First-principles data

[rev-vdW-DF2] tetradymite-type Sb2SeTe2, (0001) biaxial strain, ε = +1.6%: lowest q = 0 optical phonon frequency ν_opt (minus sign if imaginary) = 45.30 cm-1
[GGA-PBEsol] Sc4YN5 (Immm): lowest q = 0 optical phonon frequency ν_opt (minus sign if imaginary) = 148.7 cm-1
[PET-OMAD-S (machine-learned potential)] GeSi2 (P3m1), biaxially strained by -2.4% in the (11-20) plane, cell otherwise fixed: lowest q = 0 optical phonon frequency ν_opt (minus sign if imaginary) = 61.77 cm-1
[GGA-PBE] YGaN2 (P3m1): lowest q = 0 optical phonon frequency ν_opt (minus sign if imaginary) = 138.6 cm-1
[PET-OMat-S (machine-learned potential)] Li2MgSiGe2 (R3m): lowest q = 0 optical phonon frequency ν_opt (minus sign if imaginary) = 60.72 cm-1
[MEAM (force field)] Mn3Fe4Ni (C2/m): lowest q = 0 optical phonon frequency ν_opt (minus sign if imaginary) = 63.11 cm-1
[PET-OMAD-S (machine-learned potential)] InGaAl2Sb4 (Pmm2): lowest q = 0 optical phonon frequency ν_opt (minus sign if imaginary) = 41.14 cm-1
[MACE-MPA-0 (machine-learned potential)] NaAgNb2O6 (R3): lowest q = 0 optical phonon frequency ν_opt (minus sign if imaginary) = 67.91 cm-1
[GGA-PBEsol] rutile MgF2 (P42/mnm), -1.5% uniaxial strain along [100]: lowest q = 0 optical phonon frequency ν_opt (minus sign if imaginary) = 81.70 cm-1, average ε∞ = 2.000 [experiment: unstrained MgF2 (rutile, P42/mnm): electronic permittivity = 1.9]
[GGA-PBE] SnSi2Ge3 (I-4m2): lowest q = 0 optical phonon frequency ν_opt (minus sign if imaginary) = 62.70 cm-1
[vdW-DF] SnGe2C (P3m1): lowest q = 0 optical phonon frequency ν_opt (minus sign if imaginary) = 39.41 cm-1
[GGA-PBEsol] PbSn2SSe2 (P-3m1), biaxially strained by -3.6% in the (11-20) plane, cell otherwise fixed: lowest q = 0 optical phonon frequency ν_opt (minus sign if imaginary) = 61.91 cm-1